Formula  Space group  System  Functional  Remark  Result
Si(100)(2×1) with 0.5 ML NH₂ and 0.5 ML H paired on each dimer, with NH₂ confined to one side of the row  -  surface Si atom (bonded to N and 2 Si, and to O of the adsorbate; 1.5 Å below the adsorbate-free surface's top heavy atom) beside reacted H2O2 (split into H2O (with no bond to the surface) and O (on Si)), 0.85 nm⁻² coverage  r2SCAN ΔSCF on r2SCAN+rVV10 geometries  other products may be lower  Si 2p3/2 core-level binding energy (CLBE, from the surface's pre-adsorption vacuum level, aligned to one measured peak) 104.72 eV; Si 2p3/2 chemical shift referenced to the substrate's own Si 2p3/2 line 1.48 eV; initial-state term of ΔEB(Si 2p3/2) relative to the substrate line 0.73 eV; final-state relaxation term in BE(Si 2p3/2) − BE(substrate Si 2p3/2) 0.75 eV
alpha-Al2O3  R-3c  interstitial Al, charge 0, spin 1/2, about C3 symmetry, nucleus: Al with 3 O at 1.80 Å and 1 Al at 2.24 Å, part of the defect, 2.42 Å from the atom with the most spin  r2SCAN on HSE06 geometries  the state is in doubt  ²⁷Al nuclear quadrupole coupling constant (NQCC) -25.3 MHz; Voronoi spin population of the atom 0.308 electrons
fluorine-terminated (0001) surface of α-quartz SiO₂ (9.7 F atoms per nm²)  -  etch step (*O)SiF3 + FNO(g) → *ONO + SiF4(g) (FNO breaking the last Si-O back bond; once the site has reacted with 1 HF), computational cell spanning 1.44 nm² in the surface plane  transition-state theory on r2SCAN+rVV10  this method missed its lab check on barriers; a lower path may exist  log10 of the rate of passage through the TS in s⁻¹ per free site from the gas-phase reactant at 1 Torr and 25 °C -12.9; log10 of the rate of passage through the TS in s⁻¹ per free site from the gas-phase reactant at 1 Torr and 250 °C -7.4; log10 of the rate of passage through the TS in s⁻¹ per free site from the gas-phase reactant at 1 Torr and 600 °C -4.2; log10 of the elementary-step rate constant in s⁻¹ from the adsorbed state at T = 25 °C -6.1; log10 of the elementary-step rate constant in s⁻¹ from the adsorbed state at T = 250 °C 0.8; log10 of the elementary-step rate constant in s⁻¹ from the adsorbed state at T = 600 °C 4.5
tetragonal BaTiO3  P4mm  interstitial Cr  HSE  the perfect host is probably unstable at 0 K; this charge state isn't settled  shortest Cr–O bond length, q = +6 1.59 Å; shortest Cr–O bond length, q = +5 1.71 Å; shortest Cr–O bond length, q = +4 1.74 Å; shortest Cr–O bond length, q = +3 1.85 Å; shortest Cr–O bond length, q = +2 1.95 Å
InGaZnO₄ (amorphous, low density, 4.75 g/cm³)  -  Ga atom (neighbours O at 1.79, 1.81, 1.84 and 1.84 Å; nearest metal In at 2.97 Å; 2.38 Å from the defect) at interstitial H (charge +1; as a hydroxyl; nearest metals Ga at 2.4 Å, Zn at 2.6 Å, Ga at 3.2 Å, In at 3.2 Å and Ga at 3.4 Å)  LAK on r2SCAN geometries  such values missed their lab check; a learned potential made the glass; includes a lasting rearrangement of the glass  C_Q(⁷¹Ga) 15.6 MHz; η (EFG) 0.76
surface step CH₃C(O)O* + O* → CH₂C(O)O* + OH* on the (111) face of copper  -  -  harmonic transition-state theory on optB88-vdW//rev-vdW-DF2  the same calculation in rev-vdW-DF2 missed its lab check on barriers; no saddle was found on the path  base-10 logarithm of the per-site forward rate constant in s⁻¹ at 200 °C and unit coverages 2.2; base-10 logarithm of the per-site forward rate constant in s⁻¹ at 300 °C and unit coverages 4.1; base-10 logarithm of the per-site forward rate constant in s⁻¹ at 400 °C and unit coverages 5.5; 300 °C reverse rate constant per site at unit coverages, log10(k/s⁻¹) 10.6
anatase titanium(IV) oxide  I4₁/amd  vacancy on the titanium sublattice, charge -1, spin 1/2, about Cs symmetry, nucleus: O with 1 O at 1.31 Å and 1 Ti at 2.04 Å, part of the defect and with the most spin  DD-PBE0 on HSE06 geometries  this charge is never the stable one; the state is in doubt; the sign means little, as η is near 1  electric quadrupole interaction constant eQV_zz/h of O-17 13.1 MHz
AlN(0001) with 75% of the surface Al atoms bearing NH₂ and 25% bearing NH₃  -  reaction N-H* + Si(nPr)(OMe)3 → N-Si(nPr)(OMe)2* + MeOH (Si(nPr)(OMe)3 = trimethoxy(propyl)silane), cell footprint 1.00 nm²  HSE06-D3(BJ)//r2SCAN+rVV10  r2SCAN+rVV10 missed its lab check on barriers; a higher saddle may lie on the way; the polar slab has an unscreened field  ΔE‡ (from the adsorbed state) 1.64 eV; ETS − E(separated reactants) 0.83 eV
amorphous InGaZnO_x (In/Ga/Zn molar ratio 1/3/6)  -  O atom (neighbours Zn at 1.88 Å (which has 3 O), Zn at 1.96 Å (4 O), Zn at 2.03 Å (4 O), Zn at 2.08 Å (4 O); 2.53 Å from the defect) with the most spin in its sphere at interstitial H (charge 0; as H on metal; nearest metals Zn at 1.7 Å, Zn at 1.7 Å, Zn at 2.8 Å, Zn at 3.0 Å and Zn at 3.1 Å)  LAK on r2SCAN geometries  a learned potential made the glass; the structure isn't a minimum in HSE06; this form is never the stable one in HSE06  isotropic component of the ¹⁷O hyperfine tensor -42.0 MHz; smallest-magnitude principal component of the oxygen-17 hyperfine interaction 0.0 MHz; intermediate-magnitude ¹⁷O A-tensor principal component 1.0 MHz; ¹⁷O hyperfine tensor eigenvalue of greatest magnitude -127 MHz
polar dissociation of an isolated Mg(SiH₃)₂ molecule to Mg(SiH₃)⁺ and SiH₃⁻ by electron impact  -  -  B2GP-PLYP-D3(BJ)//ωB97X-D3(BJ)  not checked against measurements  Eth (thermochemical, 0 K) 7.62 eV
initial complex of TaBr₅ with Al(C₂H₅)₃ on the gas-phase ligand-exchange pathway to Ta(C₂H₅)Br₄ + Al(C₂H₅)₂Br  -  total electron spin 0  ωB97M-V//ωB97X-D3(BJ)  not checked against measurements  298 K enthalpy referenced to the isolated reactants -41.3 kJ/mol
adsorbed CH₃O on Mo(111)  -  -  rev-vdW-DF2  -  shortest adsorbate-to-substrate O–Mo bond distance 2.10 Å; d_max(C-H) within the adsorbate 1.11 Å; carbon–oxygen bond length in the adsorbate 1.42 Å
nickel monosilicide  Pnma  Co solute, chemical-potential range limited by precipitation of the pure elements or by vacancies forming spontaneously, without other compounds as competing phases  PBEsol on r2SCAN geometries  not checked against measurements  activation energy for interstitial diffusion at equilibrium under Ni-rich conditions, referenced to the most stable site 3.11 eV; activation energy for interstitial diffusion at equilibrium under Si-rich conditions, referenced to the most stable site 4.30 eV
a shorted capacitor of tetragonal (P42/nmc) HfO2 (100) between W(110) electrodes  -  8 cation planes thick, clamped to the polar phase's lattice, pseudocubic indices, fourfold axis in the plane along the polar phase's long axis, bcc W strained to fit the film, abrupt single-domain model  RPBE on r2SCAN+rVV10 geometries  not checked against measurements  energy difference ΔE with respect to the equivalent polar-film capacitor 96 meV per formula unit; part of the energy relative to the polar capacitor that comes from the two interfaces and the field 0.12 J/m²
monoclinic HfO₂(1̄11) hydroxylated to 2.3 bridged and 2.3 terminal OH groups/nm²  -  N atom (bonded to 2 C and Zr; accepting an H bond from O; one of 2 alike) of intact adsorbed ZrCp(NMe2)3, 0.76 nm⁻² coverage  PBEsol ΔSCF on r2SCAN+rVV10 geometries  not checked against measurements  N 1s core-level shift relative to N bonded to 2 C and Zr in gas-phase ZrCp(NMe2)3 0.21 eV
adsorbate-free Ru(0001)  -  band of the skeletal bend at CH bonded to two C and Ru (mixed with the skeletal bend at C bonded to two C and N; 2 modes per cell) at the reacting site after the step aniline → NHPh* + H* (aniline dissociates at a bond to H), cell covering 1.0 square nanometres  r2SCAN+rVV10  not checked against measurements; the product may have lower forms  IIR per cell (E ⊥ surface) 0.4 km/mol